Calculated properties

θ-TaN(0001), with a full layer of NH in the places of the next N by RPBE ΔSCF on r2SCAN+rVV10 geometries (remark: its lab check passed, but had no case like this; an idealized termination; its calibration, in a metal, may not carry over) → binding energy of tantalum 4f7/2 core electrons in the bulk interior, relative to the Fermi energy and calibrated to one measured line 23.37 eV
pristine Ta(110), surface Ta atom (bonded to H and 10 Ta; level with the adsorbate-free surface's top heavy atom; one of 2 alike) beside reacted MeOH (split into CH3O (on Ta) and H (on Ta)), surface coverage 0.81 nm⁻² by RPBE ΔSCF on r2SCAN+rVV10 geometries (remark: other products may be lower) → Ta 4f7/2 core-level binding energy relative to EF (calibrated against one experimental peak) 22.00 eV, ΔBE(Ta 4f7/2) vs. the substrate peak 0.44 eV